DFT results

monoclinic (P21/c) ZrO2 with Si on 6.25% of cation sites, the dopants filling adjacent cation planes in turn, normal to the polar phase's b axis, no external stress, supercell composition Zr30Si2O64 | GGA-PBEsol (remark: not checked against measurements; the monoclinic phase is strongly distorted) | relative energy with respect to the ferroelectric Pca2_1 phase -56.7 meV per formula unit
bond scission of adsorbed CH3N(CH3)CH2C(CH2)O that gives CH3N(CH2)CH2C(CH2)O* and H* on copper (111) | rev-vdW-DF2 (remark: not checked against measurements) | ΔEr (each adsorbed species calculated separately) 0.73 eV